Ge1 Se3 Sn2 (#164), +4.5% [11-20]/[0001] shear strain / DFT (r2SCAN) / E(ε) − E(0) 8.502 meV/atom / shear stress 2.380 GPa
O6 Si2 Zr1 (#21), uniaxial [100] strain of -1% / PET-OMAD-S (machine-learned potential) / E(ε) − E(0) 0.530 meV/atom / stress along the uniaxial loading direction (positive for tension) -0.951 GPa
ordered Si₀.₅Ge₂.₅N₄ (#6), [001] axis strained by +1.5%, remaining dimensions unchanged / DFT (PBEsol) / E(ε) − E(0) 2.478 meV/atom / stress along the uniaxial loading direction (positive for tension) 4.643 GPa
ordered Si₀.₅Ge₀.₅ (#187), -1.5% biaxial strain parallel to (10-10) / GFN1-xTB (tight binding) / E(ε) − E(0) 5.047 meV/atom / mean in-plane stress σ∥ (positive = tensile) -2.325 GPa
WMoS4, sheet, +1.5% biaxial strain in its plane / CHGNet 0.3.0+D3(BJ) (machine-learned potential) / E(ε) − E(0) 5.961 meV/atom / mean normal membrane stress (tension positive) 2.086 N/m
RbCaInP2 (P-4m2), -1.2% biaxial strain in the (001) plane / DFT (PBE) / E(ε) − E(0) 1.937 meV/atom / mean in-plane stress σ∥ (positive = tensile) -0.743 GPa
Ni2Cu3 (I4/mmm), +3% uniaxial strain along [110], other dimensions held / MEAM (force field) / E(ε) − E(0) 6.325 meV/atom / stress along the uniaxial loading direction (positive for tension) 5.759 GPa
C2 Si1 Ti1 (#160), [0001] axis strained by +3.6%, remaining dimensions unchanged / DFT (PBEsol) (remark: doubtful) / E(ε) − E(0) 16.41 meV/atom